Calculated properties

K2LiSb [Cmcm], neutral K vacancy, 32-atom cell, from the pure elements; DFT-HSE06 (remark: doubtful: it includes the strain energy of another functional's geometry); defect formation energy 1.86 eV
Nb2Ru [P-3m1], neutral Nb vacancy (next to 3 Nb and 5 Ru), 54-atom cell; DFT-PBEsol; density of states N(E) averaged over approximately E_F ± 0.4 eV 0.636 states/eV per atom
Al4Se3SCl4 [P3m1]; r²SCAN+D3(BJ); ΔH_f -1.40 eV atom⁻¹
CaRh4P3 [P4/mmm], neutral Rh vacancy, 32-atom cell; DFT-r2SCAN; density of states N(E) averaged over approximately E_F ± 0.4 eV 0.376 states/eV per atom
PtAuAl4 [P4/mmm], Pb substituting for Al, 1 in 16; DFT-HSE06; density of states N(E) averaged over approximately E_F ± 0.4 eV 0.291 states/eV per atom
LaAu2ZnAl2 [P-3m1, trigonal], (11-20) face, 8.8 Å thick film; WC (remark: doubtful); density of states N(E) averaged over approximately E_F ± 0.2 eV 0.601 states/eV per atom
Rb2PdSSe [Cmc21, orthorhombic], (100) face, 7.4 Å thick film; HISS; electron affinity (EA) 1.54 eV
Ta5Mn4Fe [P4/mmm, tetragonal], (110) face, 6.4 Å thick film; DFT-PBEsol; work function Φ 4.75 eV
In4AlP2As3 [Cm]; DFT-PBEsol; longitudinal wave speed c_L in a polycrystal 4.594 km/s; v_t (polycrystal) 2.506 km/s; θ_D^el 281.4 K
SrRh6Sb3As [P-6m2], Pt substituting for Rh (11-fold site), 1 in 18; r²SCAN+rVV10; density of states N(E) averaged over approximately E_F ± 0.4 eV 0.446 states/eV per atom
V2Ni9Ge [P4/mmm, tetragonal], Va_{V}^{0}, 48-atom supercell, referenced to the pure elements; MACE-MPA-0 (machine-learned potential); defect formation energy 1.62 eV
NbIr2 [I41/amd, tetragonal], (001) face, 12.0 Å thick film; DFT-r2SCAN; work function Φ 4.97 eV
Ta3B4 [Immm, orthorhombic]; DFT-HSE06; theoretical electronic band gap 0.00 eV
TiPtCu4 [F-43m, cubic]; DFT (LDA); density of states N(E) averaged over approximately E_F ± 0.4 eV 0.499 states/eV per atom
Y2Pt9Sb [P4/mmm], Zr substituting for Y, 1 in 4; TM (remark: doubtful: it includes the strain energy of another functional's geometry); substitution energy -0.38 eV
DyCu2Si2 [I4/mmm, tetragonal], (100) face, 3.9 Å thick film; DFT-PBEsol; theoretical electronic band gap 0.00 eV
sodalite-type Ca4Al6O13, Ni_{Al}, on 1 of 12 sublattice sites; DFT-r2SCAN; theoretical maximum gap around the Fermi energy 1.979 eV; theoretical E_gap (HOMO-LUMO) 1.979 eV
MoMn2B4 [Immm, orthorhombic], (100) face, 4.5 Å thick film; DFT-PBEsol; density of states N(E) averaged over approximately E_F ± 0.2 eV 0.574 states/eV per atom; spin polarization P close to the Fermi level 25.82 %; maximum atom-resolved spin moment 2.478 μ_B
Cd6Zn2Se5Te3 [P3m1, trigonal], Sb_{Se} (site 2 of 5), on 1 of 15 sublattice sites; DFT-PBEsol (remark: doubtful); cell spin magnetic moment 0.131 μ_B; maximum atom-resolved spin moment 0.026 μ_B
chalcopyrite CdSiAs2, Rh_{Si}, on 1 of 8 sublattice sites; DFT-HSE06; theoretical E_gap (HOMO-LUMO) 0.000 eV
Zr2MoCu [P4/mmm, tetragonal], (110) face, 4.7 Å thick film; DFT-PBEsol; work function Φ 3.97 eV
Sc4InAlN6 [P3m1], Sn substituting for In, 1 in 4; DFT-HSE06; theoretical maximum gap around the Fermi energy 1.508 eV; theoretical E_gap (HOMO-LUMO) 0.000 eV
TiNb2Si6 [C222, orthorhombic]; PET-OMat-S (machine-learned potential); volume 14.6 Å³ per atom
MgZrRuRh [P4mm, tetragonal], Cu_{Mg}, on 1 of 8 sublattice sites; r²SCAN+rVV10; density of states N(E) averaged over approximately E_F ± 0.4 eV 0.485 states/eV per atom
Mg5NiZn4 [P4/mmm, tetragonal], (110) face, 4.5 Å thick film; PET-OMat-S (machine-learned potential) (remark: doubtful: the cells may differ in a second way, such as a distortion that only some of them made, so their differences needn't come from the stated change); surface energy σ 0.71 J m⁻²
Sc2RhIn8 [P4/mmm, tetragonal], Vac_{In}^{0} (site 1 of 3), supercell size: 33 atoms; DFT-PBEsol; average outward relaxation of the first-neighbor shell around the defect -0.047 Å; greatest distance moved by any host atom 0.146 Å
Cr3Si-type V3Pt, Bi_{V}, on 1 of 24 sublattice sites; TM (remark: doubtful: it includes the strain energy of another functional's geometry); substitution energy 2.05 eV
MgPb3S2Se2 [R-3m], (10-10) surface, 5.9 Å film; r²SCAN+rVV10; theoretical electronic band gap 1.11 eV
MnPtGe [P-6m2, hexagonal], (11-20) face, 6.4 Å thick film; DFT-PBEsol; work function Φ 4.65 eV
Ta2Nb2Mn [I4/mmm], neutral Nb vacancy, 25-atom cell; SCAN; density of states N(E) averaged over approximately E_F ± 0.4 eV 0.824 states/eV per atom
Ti3Zn2O, (001) film, about 8 Å thick (on the ordered crystal's own axes), with Cr for the outermost Ti; DFT-HSE06; density of states N(E) averaged over approximately E_F ± 0.2 eV 0.326 states/eV per atom; spin polarization P close to the Fermi level 7.86 %; maximum atom-resolved spin moment 3.455 μ_B
cubic CaF2, Nb_{Ca}, Nb doping level: 5%; DFT-HSE06 (remark: doubtful: a missing or small moment may come from starting with too little spin, or none); cell spin magnetic moment 1 μ_B; maximum atom-resolved spin moment 0.666 μ_B